Calculations on Bi4 Y1 [R-3m, No. 166] with DFT-r2SCAN yield a magnetization M of 0.00 μ_B/atom.
Calculations on Ga4 S7 Sn1 [Pc, No. 7] with DFT-r2SCAN yield a magnetization M of 0.00 μ_B/atom.
With r²SCAN+rVV10, we obtain for C4H2B3N3 [R3m, No. 160] a magnetization M of 0.00 μ_B/atom.
Calculations on Al12 Co8 Ge3 Si1 [R-3m, No. 166] with DFT-r2SCAN yield a magnetization M of 0.00 μ_B/atom.
With r²SCAN+rVV10, we obtain for LiScHfZrS6 [C2] a magnetization M of 0.00 μ_B/atom.
With DFT-r2SCAN, we obtain for TlMg5Cd2InTe8 [P21/m] a magnetization M of 0.00 μ_B/atom.
Calculations on MgGa2S4 [Pnma] with r²SCAN+rVV10 yield a magnetization M of 0.00 μ_B/atom.
With DFT-HSE06, we obtain for As1 Cu1 Rh1 [Pnma, No. 62] a magnetization M of 0.00 μ_B/atom.
Calculations on Cs1 F6 Na1 O1 Te1 [Cmc21, No. 36] with DFT-r2SCAN yield a magnetization M of 0.00 μ_B/atom.
With DFT-r2SCAN, we obtain for Bi1 O3 Y3 [Pm-3n, No. 223] a magnetization M of 0.00 μ_B/atom.
With HSEsol, we obtain for Bi1 Ge15 In1 Sb32 Zn15 [P1, No. 1] a magnetization M of 0.00 μ_B/atom.
With DFT-r2SCAN, we obtain for Lu3Al3Ti2O12 [Ia-3d] (remark: the magnetic order is undecided) a magnetization M of 0.03 μ_B/atom.
With DFT-r2SCAN, we obtain for Ti2TaAuC2 [P63/mmc] a magnetization M of 0.00 μ_B/atom.
Calculations on MoPt3 [C2/m] with DFT-r2SCAN yield a magnetization M of 0.00 μ_B/atom.
As measured, Pr1 Ru2 Si2 (I4/mmm) has a saturation moment per atom of 0.538 μB (bulk magnetization). Calculations on Pr1 Ru2 Si2 [P4/nmm, No. 129] with DFT-r2SCAN (remark: 4f moments left out) yield a magnetization M of 0.00 μ_B/atom.
Calculations on Mn1 N3 Ti2 [P-3m1, No. 164] with DFT-r2SCAN yield a magnetization M of 0.00 μ_B/atom.